Computed values

RPBE predicts that platinum cobalt oxide delafossite has a lattice constant a (hexagonal axes) of 2.881 Å and a lattice constant c (hexagonal axes) of 18.009 Å.
r²SCAN predicts that the extrinsic-type stacking fault on the (111) plane of boron monophosphide (F4̄3m) has an expansion normal to the fault of 0.049 Å and a step in an electron's potential energy across the fault (going towards the cation face) of -0.093 eV.
r2SCAN+rVV10 + SOC gives Sn on Hf's site in free-standing monolayer 1T-HfS2 (remark: such values missed their lab check) a transition level above valence band (-1/-2) of 1.84 eV, a transition level below conduction band (-1/-2) of -0.28 eV and a transition level relative to the vacuum level (-1/-2) of -4.80 eV.
LC-ωPBE-D3(BJ)/SMD//B3LYP-D4 predicts that Si–O bond cleavage in Si(OSiH₃)(OH)₂-OSiH₃ (SiO₂ cluster model) by HF with H₃PO₄ in aqueous solution (3 further explicit waters, etchant at 1 mol/L, its parts already together, associative path) (remark: this method missed its lab check; the change with temperature is unreliable) has a log10 of the Eyring rate per bond in s⁻¹ (80 °C, 1 mol/L of preassociated etchant) of 1.7 and a log10 of the Eyring rate per bond in s⁻¹ (160 °C, 1 mol/L of preassociated etchant) of 1.7.
r2SCAN+rVV10 gives one Cr atom on free-standing pristine monolayer 1T-PtS2 (at its deepest site) a distance from the sheet's mid-plane of 0.52 Å, a Bader charge of Cr of 1.36 e, a Hirshfeld moment of Cr of 2.68 μB, a net spin moment of 2 μB, a shortest Cr-S distance of 2.26 Å and a shortest Cr-Pt distance of 2.43 Å.
ωB97M-V without VV10//ωB97X-D3(BJ) predicts that gaseous SnMe3 (name: trimethyltin) has a dipole moment of 0.24 D.
r2SCAN+rVV10 predicts that bismuth-doped ZrO₂, monoclinic P21/c polymorph, 12.5% cation-site substitution, 3.12% of O sites vacant as compensation (stress-free, one quasi-random Zr28Bi4O62 cell) (remark: not checked against measurements; the monoclinic phase is strongly distorted) has a theoretical band gap (counting any defect levels) of 2.88 eV.
HSE06 on r2SCAN geometries gives an O atom (bonded to 2 In and 2 Zn; 3.74 Å from the defect) at an O vacancy (charge +2; the missing O was bonded to 3 In; nearest metals In at 1.9 Å, In at 2.1 Å, In at 2.6 Å, Zn at 2.9 Å and Zn at 3.3 Å) in a-InZnO (In:Zn = 1:1) (remark: such values missed their lab check; a learned potential made the glass) a quadrupole coupling C_Q of ¹⁷O of -1.74 MHz.
PBEsol ΔSCF on r2SCAN+rVV10 geometries gives a Hf atom (in CH3Cl2HfO; bonded to O and 2 Cl, and to 2 O of the surface) of the adsorbed product of the step O-HfCl3* + MeOH → O-HfCl2(OMe)* + HCl (earlier: HfCl4 binds at O-H and loses Cl as HCl) on (101)-oriented α-cristobalite SiO₂ with a single-silanol surface concentration of 4.9 × 10¹⁴ cm⁻² (coverage 0.61 per nm²) (remark: not checked against measurements; the product may have lower forms; less sure for a transition metal in a compound) a core-level Hf 4f7/2 binding-energy shift (relative to Hf bonded to 4 Cl in gaseous HfCl4) of -1.47 eV.
r2SCAN+rVV10//rev-vdW-DF2 gives the (110) surface of cobalt monosilicide (P2₁3) (outer planes as cut: Si/CoSi/Co/Co at depths of 0.0/0.6/1.2/1.5 Å) (remark: not checked against measurements) a work function of 5.13 eV. In experiments on CoSi (P213), the work function is 4.87 eV (polycrystal).
r2SCAN+rVV10 gives the reaction AsH2* → AsH* + H* (decomposition of an adsorbed fragment; the group's H moves to a surface As atom that is three or more bonds from its site, and its As atom bonds to a surface As atom that is three or more bonds from its site) at two bonded surface atoms (Ga-AsH2 and As-H) on GaAs (110) surface, otherwise clean (1.35 nm² cell) a Bader charge of the reacting H atom at the transition state of -0.16 e.
scalar-relativistic MP2 predicts that a free pair of neutral iron and osmium atoms (lowest electronic state found, head-on collision, by centre-of-mass energy) (remark: not checked against measurements; lacks spin-orbit coupling, which matters here) has a distance of closest approach (at 100 eV) of 1.053 Å.
PBE0-D3(BJ)//ωB97X-D3(BJ) gives the gas-phase dissociative ionization e⁻ + Ir(MeCp)(C4H6) → Ir(MeCp) + 1,3-C4H6⁺ + 2 e⁻ (ligand: butadiene) (remark: not checked against measurements) a thermochemical threshold energy at 0 K of 13.53 eV.
rev-vdW-DF2 gives a single Ir adatom on bare CoSi2(111), ending in a Si-Co-Si trilayer (remark: the same calculation in r2SCAN+rVV10 missed its lab check on barriers) a hopping diffusion barrier in the easiest direction of 2.182 eV.
rev-vdW-DF2 predicts that SiCl_ads → Cl_ads + Si_ads on the (111) surface of iridium (remark: not checked against measurements) has a reaction energy (each species adsorbed separately) of 0.51 eV.
optB88-vdW//rev-vdW-DF2 predicts that Al(C₂H₅)₂* → Al(C₂H₅)* + C₂H₅* on Al-terminated RuAl(100) (remark: the same calculation in rev-vdW-DF2 missed its lab check) has an activation barrier from the adsorbed reactant of 0.45 eV.
ωB97M-V/SMD//B3LYP-D4 with no outer waters predicts that the aqueous conversion of [Pb(H3SiO4)(H2O)3]⁺ (distorted seesaw, singlet, ligand bound by 1 O, protonated at O ×3) to [Pb(H3SiO4)(H2O)2]⁺ (trigonal pyramidal, singlet, ligand bound by 1 O, protonated at O ×3) (balanced by liquid water; ligand, in any protonation state: silicate) (remark: not checked against measurements) has a standard Gibbs energy change at 25 °C of -3.9 kJ/mol.
optB88-vdW//rev-vdW-DF2 predicts that the reaction MoO2(acac)2* + O* → MoO2(CH3C(O)CC(CH3)O)(acac)* + OH* on Mo(110) (acac: acetylacetonate) (remark: the same calculation in rev-vdW-DF2 missed its lab check) has an activation barrier from the separately adsorbed reactants of 1.19 eV.
r2SCAN+rVV10 predicts that the reaction SiH3CH3(g) → SiH2CH3* + H* (dissociative adsorption) at the two atoms of one dimer (bare Si and bare Si) on clean Si(001)-(2×1) surface with one Ge substituted just below the reaction site (2.36 nm² cell) (remark: not checked against measurements) has an adsorption energy before reaction (negative if bound) of -0.62 eV and a reaction energy (from the separated reactants to the product) of -2.36 eV.
r²SCAN predicts that a Zn atom (bonded to 5 O and 1 H; to 5 O without the defect; 1.86 Å from the defect) at interstitial H (charge -1; as H on metal; nearest metals Zn at 1.7 Å, Zn at 1.9 Å, In at 2.2 Å, Zn at 2.7 Å and Ga at 3.5 Å) in amorphous multicomponent oxide with In, Ga and Zn cations in a mole ratio of 1:1:2 (remark: such values missed their lab check; a learned potential made the glass; usually not the lowest form at this charge) has a quadrupole coupling C_Q of ⁶⁷Zn of 21.3 MHz and a field-gradient asymmetry η of 0.82.
r2SCAN ΔSCF on r2SCAN+rVV10 geometries predicts that a Ru atom (bonded to 10 C, and to Zn of the surface) of intact adsorbed Ru(EtCp)2 on clean a-InGaZnO₄ slab (coverage 0.86 per nm²) (remark: not checked against measurements; one small patch, and a learned potential made the glass; a bond of the surface opens; less sure for a transition metal in a compound) has a core-level Ru 3d5/2 binding-energy shift (relative to Ru bonded to 10 C in gaseous Ru(EtCp)2) of 1.71 eV, an initial-state part of the Ru 3d5/2 shift (relative to Ru bonded to 10 C in gaseous Ru(EtCp)2) of 2.73 eV and a final-state (screening) part of the Ru 3d5/2 shift (relative to Ru bonded to 10 C in gaseous Ru(EtCp)2) of -1.02 eV.
transition-state theory on optB88-vdW//r2SCAN+rVV10 gives the reaction [C5HF6O2]* + HfCl4 → Cl* + [C5HF6O2]HfCl3* at a full inhibitor layer of hexafluoroacetylacetone (enol) (bound by Hhfac → C5HO2F6* + ½ H2; 2.7 per nm²) on clean (111) surface of copper (1.48 nm² cell, gas at 10 Pa) (remark: not checked against measurements; a higher saddle may lie on the way; from a constrained structure, not a true saddle; the top may be a constrained point on the way into the layer; with estimated vibrations) a Arrhenius activation energy of the reaction from the adsorbed state (250 °C) of 0.63 eV, a log10 of the rate constant of the reaction from the adsorbed state in s⁻¹ (250 °C) of 7.5 and a log10 of the reaction probability per collision (250 °C) of -5.1.
r2SCAN+rVV10 predicts that B3-type GaN with B at 6.25% cation-site occupancy (stress-free, one quasi-random Ga45B3N48 cell) has a volume per cation site of 21.80 Å³.
RPBE on r2SCAN+rVV10 geometries gives Ti single atom + V_S(top) in free-standing 1T-PtS₂ monolayer (remark: the same calculation in r2SCAN+rVV10 missed its lab check; a lower state that displaces an atom of the sheet isn't counted) a binding energy (at its deepest site, against the free atom, positive if bound) of 5.20 eV.